r2SCAN run on As2CaO8Sn (C2/m) finished: theoretical E_gap = 3.18 eV
r2SCAN run on Cl3CsRb2 (P-3m1) finished: theoretical E_gap = 5.80 eV